When Sr3LaTi4O12 in Amm2 is calculated with r²SCAN+U, the O 2p orbital occupancy per atom is 5.0 and the DOS-weighted average of E − E$_{F}$ over occupied O 2p states is -5.28 eV.

When tetragonal FePt$_{5}$Ag$_{2}$ in No. 139 is calculated with r2SCAN, the R(450 nm) is 66 %, the R(550 nm) is 67 %, the R(633 nm) is 68 % and the R(650 nm) is 68 %.

We ran r2SCAN on tetragonal Sc$_{2}$CuAg$_{3}$ in No. 99 and found that its ħω_p (intraband, unscreened) is 4.16 eV, its smallest principal value of unscreened ħω_p is 3.56 eV, its energy of the lowest plasmon mode is 10.69 eV, its α$_{s}$ (opaque sample) is 49 %, its daylight transmittance of a 10 nm film is 25 % and its hyperbolic bandwidth is 0.00 eV.

When rhombohedral MgIr$_{5}$ in No. 155 is calculated with r2SCAN, the average Bader charge of Mg is 1.64 e and the average Bader charge of Ir is -0.33 e.

We ran r²SCAN+rVV10 shifted to the HSE06 gap on trigonal Pr$_{2}$GeBr$_{2}$ in No. 164 and found that its ordinary refractive index at 589 nm is 1.72 and its refractive index n in the crystallographic c direction at λ = 589 nm is 3.30.

When monoclinic Sr$_{2}$LaMoO$_{6}$ in No. 14 is calculated with r²SCAN+U, the hole effective mass along the b axis is 4.3 m0 and the hole effective mass at 3 degrees from the crystallographic a direction is 4.6 m0.

When triclinic Ag$_{2}$Cr$_{2}$O$_{7}$ in No. 2 is calculated with r2SCAN, the C44 is 18.2 GPa, the C55 is 18.2 GPa, the C66 is 19.6 GPa, the C14 is 7.2 GPa, the C15 is 7.2 GPa and the C16 is -13.9 GPa.

When orthorhombic Cs$_{2}$WO$_{4}$ in No. 62 is calculated with r2SCAN, the compression modulus is 22 GPa.

We ran r2SCAN on tetragonal VMo$_{7}$ in No. 123 and found that its calculated band gap is 0.0 eV.

When tetragonal Mg$_{5}$Pt$_{4}$Au in No. 123 is calculated with r2SCAN, the volume-normalised absorption cross-section of a small spherical particle in water over 400–700 nm is 19 μm²/μm³ and the volume-normalised absorption cross-section of a small spherical particle in water over 700–1350 nm is 3.8 μm²/μm³.

We ran r2SCAN on triclinic PbCu$_{2}$(SeO$_{3}$)$_{3}$ in No. 2 and found that its formation energy per atom is -0.9 eV per atom.

When monoclinic K$_{2}$(BF$_{4}$)F$_{2}$ in No. 8 is calculated with r2SCAN, the atomic volume is 15 Å^3/atom.

We ran r²SCAN shifted to the HSE06 gap on triclinic Yb$_{3}$AgO$_{6}$ in No. 2 and found that its long-wavelength refractive index is 2.35, its electronic part of the relative permittivity (ε$_{el}$) is 5.50, its real refractive index (589 nm) is 2.67, its long-wavelength birefringence is 0.494, its birefringence value (Δn) at λ = 589 nm is 0.823 and its threshold energy for direct absorption of 1 per micrometer is 2.18 eV.

When trigonal CdScPuO$_{6}$ in No. 163 is calculated with r2SCAN, the saturation magnetization is 0.097 T.

When tetragonal La$_{12}$In$_{3}$Sn in No. 123 is calculated with r2SCAN, the net spin moment is 0.2 Bohr magnetons per atom.

When hexagonal ScRu$_{6}$P$_{4}$ in No. 187 is calculated with r2SCAN, the R(450 nm) is 54 %, the R(550 nm) is 53 %, the R(633 nm) is 52 % and the R(650 nm) is 53 %.